Simulation summary

Compound & Symmetry & Case & Method & Remark & Result \\
\hline
HfZrO4 & No. 7 & scandium substitutional on hafnium next to a tantalum substitutional on hafnium, polar orthorhombic phase, Hf and Zr in alternate (001) planes, charge -1, spin 1/2, about C1 symmetry, nucleus: Ta with 7 O at 2.04 to 2.28 Å, part of the defect and with the most spin & HSE06 hybrid DFT & transition-metal guests' couplings missed their lab check; much of the isotropic part may be the PAW potential's error; the PAW potential made test molecules' isotropic parts too large; the orbital term is left out, and may be large; the isotropic part lacks core polarization; in a test radical the isotropic part was over 25% off the all-electron value & A(¹⁸¹Ta) principal component (smallest in magnitude) -359 MHz; A(¹⁸¹Ta) principal component (intermediate in magnitude) -421 MHz; largest-magnitude principal value of A(¹⁸¹Ta) -617 MHz \\
clean Ru(0001) & - & ordered monolayer of the carboxylic acid C12H25NO2 (R-COOH → RCOO* + ½ H2, R = 11-aminoundecyl) & rev-vdW-DF2 & this kind of calculation missed its lab check & energetically most favorable coverage on a per-molecule basis (out of 3.97, 4.54 and 5.29) 3.97 molecules/nm² \\
amorphous In-Ga oxide (In:Ga = 1:1) & - & Ga atom (neighbours O at 1.80, 1.83, 1.84 and 2.00 Å; nearest metal Ga at 2.77 Å; 2.45 Å from the defect) at an O vacancy (charge +2; the missing O was bonded to 1 In and 2 Ga; nearest metals In at 2.2 Å, Ga at 2.4 Å, Ga at 2.8 Å, In at 2.9 Å and In at 3.4 Å) & r2SCAN ΔSCF & not checked against measurements; a learned potential made the glass; includes a lasting rearrangement of the glass; without the cell's charged background, about 0.2 eV higher per unit of positive charge & ΔEB(Ga 2p) with respect to the pristine-film Ga average 0.45 eV \\
amorphous Ga-Zn-O with Ga:Zn = 2:1 & - & Ga atom (with a share of the trapped electrons; neighbours O at 1.85, 2.00 and 2.00 Å; nearest metal Ga at 2.47 Å; 1.76 Å from the defect) at an O vacancy with one H 3.5 Å away (charge -1; as H on metal; the missing O was bonded to 2 Ga and 1 Zn; the metals nearest to the vacant site are Ga at 1.3 Å, Ga at 1.8 Å, Zn at 2.1 Å, Ga at 3.2 Å and Ga at 3.5 Å) & r2SCAN ΔSCF & not checked against measurements; a learned potential made the glass; metals trap two of the electrons; without the cell's charged background, about 0.2 eV higher per unit of positive charge & ΔEB(Ga 2p) with respect to the pristine-film Ga average -0.42 eV \\
[Au(C2H3O2)(OH)]⁻(aq) & - & linear, singlet, ligand bound by 1 carboxyl O; ligand, in any protonation state: acetate & B3LYP-D4/C-PCM with no outer waters & - & length of the bond between Au and the carboxyl O of the ligand 2.052 Å; Au–O(hydroxide) bond distance 2.012 Å \\
clean Cu(111) & - & C atom (bonded to 3 H and Si) of intact adsorbed SiMe(NMe2)3, adsorbed at a surface density of 1.14 × 10¹⁴ per cm² & r2SCAN ΔSCF on r2SCAN+rVV10 geometries & not checked against measurements; the hole is probably overscreened in this small cell & core-level C 1s binding-energy shift (relative to C bonded to 3 H and Si in gaseous SiMe(NMe2)3, after adding the adsorbate-free surface's work function) 0.07 eV; final-state (screening) part of the C 1s shift (relative to C bonded to 3 H and Si in gaseous SiMe(NMe2)3, after adding the adsorbate-free surface's work function) -1.94 eV \\
reaction HfCpCl2* → HfCpCl* + Cl* on Si-terminated HfSi(210) (axes b < c < a) & - & - & harmonic transition-state theory on optB88-vdW//rev-vdW-DF2 & the same calculation in rev-vdW-DF2 missed its lab check on barriers & log10 of the forward rate coefficient in s⁻¹ at 200 °C 5.8; log10 of the forward rate coefficient in s⁻¹ at 300 °C 7.0; log10 of the forward rate coefficient in s⁻¹ at 400 °C 7.8 \\
reconstructed OH-terminated amorphous SiO2 surface with 0.7 HF/nm² added & - & recoil ejection of Si(OH)2 from the surface, 1.45 nm² cell, 0 K, one simulation of a 16.64 eV kick along the outward normal to the whole Si(OH)2 unit, which is anchored by 2 Si-O bonds and whose Si sits 2.52 Å below the top atom & r2SCAN molecular dynamics & a learned potential made the glass & emission angle θ with respect to the surface normal as the SiO(OH)2 comes clear 48 deg; in-plane centre-of-mass kinetic energy of the SiO(OH)2 group as it comes free 1.44 eV; rovibrational kinetic energy of SiO(OH)2 as it clears the surface 1.11 eV; E_kin of the slab at the instant the ejected SiO(OH)2 clears the surface 1.84 eV; displacement of the most displaced slab atom as the departing SiO(OH)2 clears the surface 2.05 Å \\
the reaction CHNH2* → CHNH* + H* on Al-terminated D023-ZrAl3(110) & - & - & harmonic transition-state theory on r2SCAN+rVV10//rev-vdW-DF2 & the same calculation in rev-vdW-DF2 missed its lab check on barriers & log10 of the forward rate coefficient in s⁻¹ at 200 °C 3.3; log10 of the forward rate coefficient in s⁻¹ at 300 °C 5.0; log10 of the forward rate coefficient in s⁻¹ at 400 °C 6.1; log10 of the reverse reaction rate per site in s⁻¹ at unit coverages and 300 °C -0.7 \\
amorphous phase of WO3 & - & reaction W-O + HCl → W-Cl + H-O of one molecule with one W-O bond, one representative site, d(W–O) = 1.93 Å, ∠W–O–W = 109°, attacked W bound to 6 O, leaving O to 2 W & r2SCAN+rVV10 & this method missed its lab check on reaction energies; a learned potential made the glass; its cells are open ones, with large voids; the search is unsure in glasses with a metal; the attacked bond doesn't fully break & reaction free energy (25 °C, 1 bar of each gas) 0.58 eV; reaction free energy (400 °C, 1 bar of each gas) 1.15 eV; reaction free energy (900 °C, 1 bar of each gas) 1.89 eV \\
cubic IrAl & No. 221 & vacancy-assisted vanadium migration, substituting for Ir, as a complex with a vacant Ir site & optB86b-vdW on r2SCAN geometries & not checked against measurements & Eb(solute–vacancy), with Eb > 0 for attraction 0.05 eV \\
rutile GeO2 & P42/mnm & Hg on Ge's site, charge 0, spin 1, about D2h symmetry, nucleus: O with 2 Ge at 1.84 Å and 1 Hg at 2.06 Å, 2.06 Å from the atom with the most spin, mean of 2 alike & PBEsol on HSE06 geometries & - & ¹⁷O A_iso -42.5 MHz; ¹⁷O dipolar hyperfine coupling T (A∥ = a_iso + 2T) -14.6 MHz; ¹⁷O CQ 8.90 MHz; net spin within the atom's Voronoi cell 0.174 electrons \\
bilayer of GaSe-type Ga2SSe (S-Ga-Ga-Se from the bottom) on SnS2 in AbC BaaB stacking & - & bottom-up stacking notation, uppercase anions, strained into a commensurate 1×1 cell & optB86b-vdW & not checked against measurements & vacuum-aligned VBM (upper-side vacuum) -5.974 eV; E_CBM w.r.t. the vacuum above the top surface -5.165 eV \\
the gas-phase abstraction Ta((CH3)3CN)(N(CH3)2)3 + CH3 → Ta(CH3C(CH2)(CH3)N)(N(CH3)2)3 + CH4 & - & - & transition-state theory with Eckart tunneling on r2SCAN-D4//ωB97X-D3(BJ) & not checked against measurements & log10 k at 100 °C (high-pressure limit, k in cm³ molecule⁻¹ s⁻¹) -17.6; log10 k at 200 °C (high-pressure limit, k in cm³ molecule⁻¹ s⁻¹) -16.8; log10 k at 300 °C (high-pressure limit, k in cm³ molecule⁻¹ s⁻¹) -16.1; log10 k at 400 °C (high-pressure limit, k in cm³ molecule⁻¹ s⁻¹) -15.6 \\
B4 ZnO & - & nickel substitutional on zinc, charge 0, spin 1, about Cs symmetry, nucleus: O with 4 Zn at 1.97 to 1.98 Å, 3.18 Å from the atom with the most spin & HSE06 hybrid DFT & - & ¹⁷O CQ -0.11 MHz; net spin within the atom's Voronoi cell 0.002 electrons; p contribution to the site's PAW-sphere spin magnetisation 0.001 electrons \\
HfF4(100) & - & reaction Hf(THF)2* + 4 F* → Hf vacancy + HfF4(THF)2(g) at a top Hf atom (originally bonded to 6 F), simulation cell with a 1.52 nm² cross-section parallel to the surface & RPBE//r2SCAN+rVV10 & not checked against measurements & desorption energy (E_des) of the etch product -0.07 eV \\